First-principles data

Compound & Case & Method & Remark & Result \\
\hline
clean Cu(111) surface & bis(ethylcyclopentadienyl)ruthenium adsorbed on a full inhibitor layer of trichloro(propyl)silane (bound by Si(nPr)Cl3 → SiC3H7Cl2* + Cl*; 2.0 per nm²), 1.48 nm² cell & transition-state theory on r2SCAN+rVV10 & not checked against measurements; with estimated vibrations & Arrhenius activation energy of molecular desorption (250 °C) 0.73 eV; log10 of the prefactor of molecular desorption in s⁻¹ (250 °C) 18.2; log10 of the rate constant of molecular desorption in s⁻¹ (150 °C) 9.5; log10 of the rate constant of molecular desorption in s⁻¹ (250 °C) 11.2; log10 of the rate constant of molecular desorption in s⁻¹ (350 °C) 12.3 \\
(2×1) Si(100) with H on every dimer atom, one each & etch step (*Si)2(*SiH)SiH + CF2(g) → (*Si)2SiH-CF2-*SiH (CF2 inserting into the Si-Si dimer bond), 1.18 nm² cell & HSE06-D3(BJ)//r2SCAN+rVV10 with a CCSD(T) cluster correction & r2SCAN+rVV10 missed its lab check on barriers & activation barrier (from the adsorbed state) 0.84 eV; transition-state energy (relative to the separated reactants) 0.71 eV; reverse barrier 2.98 eV; overall barrier (largest rise from any state to a later one) 0.84 eV \\
W native oxide, modeled as a-WO3 with 4.1 OH/nm² & MoO2Cl2 adsorbed, 1.46 nm² cell & transition-state theory on r2SCAN+rVV10 & not checked against measurements; one patch of a glass that a learned potential made & Arrhenius activation energy of molecular desorption (250 °C) 0.65 eV; log10 of the prefactor of molecular desorption in s⁻¹ (250 °C) 17.0; log10 of the rate constant of molecular desorption in s⁻¹ (150 °C) 9.2; log10 of the rate constant of molecular desorption in s⁻¹ (250 °C) 10.7; log10 of the rate constant of molecular desorption in s⁻¹ (350 °C) 11.7; log10 of the rate constant of molecular desorption in s⁻¹ (450 °C) 12.4 \\
CH3NC(CH3)NCH2(a) → CH3NC(CH3)NCH(a) + H(a) on CoSi(100)-Co/Si & - & r2SCAN+rVV10//rev-vdW-DF2 & not checked against measurements; the slab's lower magnetic state isn't used & reaction energy (each species adsorbed separately) 0.45 eV \\
gas-phase dissociative electron attachment e⁻ + B(allyl)Cl2 → BCl2⁻ + allyl & - & CCSD(T)//ωB97X-D3(BJ) & not checked against measurements & thermochemical threshold energy at 0 K 2.39 eV \\
amorphous In-Ga-Zn oxide (In:Ga:Zn = 3:1:2) & O atom (bonded to 2 Ga and 1 Zn; 2.99 Å from the defect) at an O vacancy holding one H (charge +1; as H on metal; the missing O was bonded to 2 In and 2 Zn; nearest metals Zn at 1.8 Å, In at 2.1 Å, In at 2.5 Å, Zn at 2.6 Å and In at 3.1 Å) & r2SCAN & such values missed their lab check; a learned potential made the glass & quadrupole coupling C_Q of ¹⁷O 5.34 MHz; field-gradient asymmetry η 0.15 \\
InGaZnO4 in the amorphous state & reaction Ga-O + H2 → Ga-H + H-O of one molecule with one Ga-O bond, at one 1.86 Å bond picked as typical, with the attacked Ga bonded to 4 O, and the leaving O to 2 Ga, 1 Zn and 1 In at angles of 83°, 98° and 116° to the bond & PBE0-D3(BJ) on r2SCAN+rVV10 geometries & not checked against measurements; a learned potential made the glass; the search is unsure in glasses with a metal & energy of the molecule beside the bond before it reacts (relative to the free gas and the empty glass) 0.87 eV \\
the reaction CCHC* → CHC* + C* on Ru(0001) precovered with 3.9 CN per nm² & 1.02 nm² cell & r2SCAN+rVV10//rev-vdW-DF2 & the same calculation in rev-vdW-DF2 missed its lab check on clean surfaces' barriers & reverse activation barrier from the separately adsorbed products 1.01 eV; energy of the transition state less that on the clean surface, both relative to the gas 0.83 eV \\
Cl_O in a-Ga2O3 & at an O site originally bonded to Ga at 1.86 Å, Ga at 1.86 Å, Ga at 1.91 Å & DD-PBE0 & a learned potential made the glass; not checked against measurements; one site in one model; the ion has left its site, so it's more like an interstitial near a neutral vacancy; includes a lasting rearrangement of the glass & transition level below conduction band (+1/-1) 0.46 eV \\
low quartz (SiO2) & interstitial Au atom, charge 0, spin 1/2, about C1 symmetry, nucleus: Si with 4 O at 1.62 to 1.71 Å and 1 Au at 2.42 Å, 2.42 Å from the atom with the most spin & DD-PBE0 on HSE06 geometries & this charge is never the stable one; the isotropic part lacks core polarization & isotropic ²⁹Si hyperfine coupling a -60.8 MHz; axial ²⁹Si hyperfine coupling b (A∥ = a + 2b) -8.69 MHz \\
dissociative (e,2e) reaction of gas-phase CHF2O leading to neutral CHF2 and the O⁺ ion & parent molecule: difluoromethoxy radical & PBE0-D3(BJ)//ωB97X-D3(BJ) & not checked against measurements & thermochemical threshold energy at 0 K 18.09 eV \\
clean TiN(100) surface & (1-ethyl-1,4-cyclohexadiene)(ethylbenzene)ruthenium adsorbed on a full inhibitor layer of bis(dimethylamino)dimethylsilane (bound by SiMe2(NMe2)2 → SiC4H12N* + C2H6N*; 1.1 per nm²), less one molecule per cell,, 1.78 nm² cell & r2SCAN+rVV10 & - & shortest distance from the molecule's C to the surface's Ti 2.45 Å; shortest distance from the molecule's H to the surface's Ti 1.90 Å; shortest distance from the molecule's Ru to the surface's N 2.09 Å; height of the precursor's Ru above the undisturbed layer's top heavy atom -0.9 Å; net Bader charge of the adsorbed molecule -0.65 e \\